Calculated properties

| compound | symmetry | system | method | remark | energy of cleavage [J m-2] |
|---|---|---|---|---|---|
| GeSb2Se2Te2 | Cm | sheet, 2 layers | rVV10 | - | 0.52 |
| GeS2 | P42/nmc | sheet, 4 layers | LDA | - | 0.27 |
| TiSnSe<sub>4</sub> | C2/m | sheet, 2 layers | PBE+D3(BJ) | doubtful | 0.41 |
| ordered AlTe<sub>0.5</sub>Se<sub>0.5</sub> | R3m | sheet, 4 layers | PBE+D3(BJ) | - | 0.30 |
| 1T-SnSe<sub>2</sub> | P-3m1 | sheet, 3 layers | PBE+D3(BJ) | - | 0.38 |
| ordered Hf<sub>0.5</sub>Zr<sub>0.5</sub>SeTe | Pm | sheet, 2 layers | PBE+D3(BJ) | - | 0.49 |
| ordered InTe<sub>0.5</sub>Se<sub>0.5</sub> | P3m1 | sheet, 1 layer | LDA | - | 0.17 |
| In4Ga2TeSe5 | Cm | sheet, 1 layer | PET-OMat-S+D3(BJ) (machine-learned potential) | - | 0.30 |
| Sn<sub>2</sub>GeSe<sub>6</sub> | C2/m | sheet, 1 layer | PBE+D3(BJ) | - | 0.37 |
| 2H epsilon-GaSe | - | sheet, 2 layers | PBE+D3(BJ) | - | 0.31 |
| ordered W<sub>0.5</sub>Mo<sub>0.5</sub>S<sub>2</sub> | Cm | sheet, 1 layer | PBE+D3(BJ) | - | 0.54 |
| TaSe<sub>2</sub> | P6<sub>3</sub>/mmc | sheet, 5 layers | LDA | - | 0.24 |
| ordered WS<sub>1.5</sub>Se<sub>0.5</sub> | Cm | sheet, 2 layers | PET-MAD-S 1.6+D3(BJ) (machine-learned potential) | - | 0.54 |
| BiSb3Se2Te4 | Pm | sheet, 2 layers | SevenNet-l3i5+D3(BJ) (machine-learned potential) | - | 0.46 |
| ordered GaTe<sub>0.5</sub>Se<sub>0.5</sub> | R3m | sheet, 1 layer | r²SCAN+D3(BJ) | - | 0.26 |
| α-SnO | - | sheet, 1 layer | LDA | - | 0.61 |
| MoReS<sub>4</sub> | Pmma | sheet, 1 layer | vdW-DF2 | - | 0.37 |
| BiSbN<sub>2</sub>F<sub>2</sub> | C2/c | sheet, 2 layers | PBE+D3(BJ) | - | 0.50 |
| tetradymite-type Sb<sub>2</sub>SeTe<sub>2</sub> | - | sheet, 2 layers | PBE+D3(BJ) | - | 0.46 |
| BiSbSe<sub>2</sub>Te | R-3m | sheet, 2 layers | PBE+D3(BJ) | - | 0.43 |
| HfSSe | P3m1 | sheet, 4 layers | PET-MAD-S 1.6+D3(BJ) (machine-learned potential) | - | 0.36 |
| Sb<sub>3</sub>GaSe<sub>4</sub>Te<sub>2</sub> | Cm | sheet, 2 layers | r²SCAN+D3(BJ) | - | 0.33 |
| MoSeTe | Pmn2<sub>1</sub> | sheet, 2 layers | PBE+D3(BJ) | - | 0.62 |
| 3R-MoS<sub>2</sub> | R3m | sheet, 1 layer | r²SCAN+D3(BJ) | - | 0.44 |
| LiNH<sub>2</sub>O<sub>3</sub> | P2<sub>1</sub>/c | sheet, 2 layers | rev-vdW-DF2 | - | 0.62 |
| NbSSe | P63mc | sheet, 1 layer | PBE+D3(BJ) | - | 0.61 |
| SnBiSbSe<sub>4</sub> | R3m | sheet, 1 layer | LDA | - | 0.28 |
| ZrSn<sub>2</sub>Se<sub>6</sub> | C2/m | sheet, 2 layers | rev-vdW-DF2 | - | 0.30 |
| GeBi<sub>2</sub>Te<sub>4</sub> | R-3m | sheet, 1 layer | LDA | - | 0.28 |
| 2H-TaS<sub>2</sub> | - | sheet, 4 layers | vdW-DF-C09 | - | 0.54 |
| ordered W<sub>0.5</sub>Mo<sub>0.5</sub>S<sub>1.5</sub>Se<sub>0.5</sub> | Cm | sheet, 1 layer | r²SCAN+D3(BJ) | - | 0.46 |
| Ta2Te | P4/nmm | sheet, 2 layers | rev-vdW-DF2 | - | 0.51 |